Ti(CH3CH(CH3)O)4 adsorbed on Si-terminated C54-TiSi2(111) precovered with 8.8 Si per nm², supercell area of 1.82 nm² by RPBE//rev-vdW-DF2 (remark: the same calculation in rev-vdW-DF2 missed its lab check on clean surfaces; the search may have missed a lower arrangement of the layer; it binds differently on the clean surface) -> change in adsorption energy from the clean surface (positive if weaker) -0.34 eV
A-La2O3, Ni substitutional on La (Ni_La), most stable configuration of each charge state by DFT-r2SCAN (remark: the supercell may bias an open shell's anisotropy; not checked against measurements) -> lowest principal value of the elastic dipole (positive if it expands the crystal) (charge -1, Fermi level at the valence band top) -6.1 eV, middle principal value of the elastic dipole (positive if it expands the crystal) (charge -1, Fermi level at the valence band top) -4.4 eV, highest principal value of the elastic dipole (positive if it expands the crystal) (charge -1, Fermi level at the valence band top) -0.8 eV
Ar + Zr system (two neutral atoms in free space), lowest electronic state found, relative to the separated-atom limit by scalar-relativistic PBE0 (remark: not checked against measurements) -> interaction energy (1.2 Å apart) 60.67 eV, interaction energy (1.3 Å apart) 41.51 eV, interaction energy (1.4 Å apart) 28.71 eV, interaction energy (1.5 Å apart) 19.94 eV, interaction energy (1.6 Å apart) 13.81 eV, interaction energy (1.8 Å apart) 6.442 eV
bimolecular oxidative-addition reaction between W(CO)5(g) and CH3CH2I(g) producing W(C2H5)I(CO)5(g) by ωB97M-V//ωB97X-D3(BJ) -> Eckart tunneling factor at the highest transition state (100 °C) 1.1, Eckart tunneling factor at the highest transition state (200 °C) 1.1, Eckart tunneling factor at the highest transition state (300 °C) 1, Eckart tunneling factor at the highest transition state (400 °C) 1
dissociation of adsorbed SiH4 into adsorbed SiH3 and an adsorbed H atom on Si-terminated PtSi(011) (axes b < a < c) by harmonic transition-state theory on RPBE//rev-vdW-DF2 (remark: the reactant is unbound in this method, so this means little) -> log10 of the forward rate constant in s⁻¹ (200 °C) 6.3, log10 of the forward rate constant in s⁻¹ (300 °C) 7.2, log10 of the forward rate constant in s⁻¹ (400 °C) 7.8
Ru(0001) precovered with one monolayer of H in threefold fcc hollows, reaction MoO2Cl2 → MoO2Cl* + Cl*, surface cell area 1.01 nm² by RPBE//r2SCAN+rVV10 (remark: r2SCAN+rVV10 missed its lab check on barriers; a lower path may exist) -> activation barrier (from the adsorbed state) 1.61 eV, transition-state energy (relative to the separated reactants) 1.88 eV
3C-SiC, Zn at an interstitial site (Zn_i), charge state +2, free-carrier scattering neglected, defect concentration 1 × 10²⁰ cm⁻³ by PBEsol (partly with r2SCAN force constants) + T-matrix and Boltzmann transport (remark: the same calculation in r2SCAN missed its lab check on dopants that give free carriers; the defect's scattering is probably a little low) -> mean phonon-defect scattering rate (2 THz) 0.68 ns⁻¹, mean phonon-defect scattering rate (3 THz) 5.6 ns⁻¹, mean phonon-defect scattering rate (4 THz) 47 ns⁻¹, mean phonon-defect scattering rate (6 THz) 190 ns⁻¹, mean phonon-defect scattering rate (8 THz) 110 ns⁻¹, mean phonon-defect scattering rate (12 THz) 120 ns⁻¹
fluorinated β-Ga2O3(010) with 11.6×10¹⁴ F/cm², ligand transfer F* + SiHCl(CH3)2 → Cl* + SiHF(CH3)2, which hands Cl to a top Ga atom (originally bonded to 3 F and 2 O), 1.37 nm² supercell by transition-state theory on HSE06-D3(BJ)//r2SCAN+rVV10 (remark: r2SCAN+rVV10 missed its lab check on barriers; the surface is metastable, as it has a lower form) -> log10 of the rate of crossing the barrier in s⁻¹ (from the gas at 1 Torr, per free site, 150 °C) 3.5, log10 of the rate of crossing the barrier in s⁻¹ (from the gas at 1 Torr, per free site, 250 °C) 2.8, log10 of the rate of crossing the barrier in s⁻¹ (from the gas at 1 Torr, per free site, 350 °C) 2.3, log10 of the rate constant of crossing the barrier in s⁻¹ (from the adsorbed state, 150 °C) 4.0, log10 of the rate constant of crossing the barrier in s⁻¹ (from the adsorbed state, 250 °C) 5.4, log10 of the rate constant of crossing the barrier in s⁻¹ (from the adsorbed state, 350 °C) 6.4
glassy InGaZnO4, Ga atom (neighbours O at 1.90, 1.90, 1.96, 2.00 and 2.01 Å; nearest metal In at 3.12 Å), pristine, quenched model 4 by r2SCAN ΔSCF (remark: not checked against measurements; a learned potential made the glass) -> core-level Ga 2p binding-energy shift (relative to its element's mean in the defect-free film) -0.10 eV
gas-phase dissociative electron attachment e⁻ + SiMe2(OSiH3) → SiMe2⁻ + SiH3O by B2GP-PLYP-D3(BJ)//ωB97X-D3(BJ) (remark: not checked against measurements) -> thermochemical threshold energy at 0 K 4.26 eV
the intermediate in the aqueous cleavage of the Y-O bond of Y(OH)F(H2O)-OY(OH)2(H2O) (a cluster model of Y2O3) by F⁻, 3 further explicit waters, etchant at 1 mol/L, a path on which the metal first binds the new group; at this point: with the bond whole and a new group other than water on the metal by B3LYP-D4/C-PCM -> Y-O distance (bond to the leaving group) 2.314 Å
gas-phase reaction e + RhI4 → RhI3 + I⁺ + 2e by PBE0-D3(BJ)//ωB97X-D3(BJ) (remark: not checked against measurements; includes a large, rough spin-orbit shift; a ground state's spin is unsure) -> thermochemical threshold energy at 0 K 11.91 eV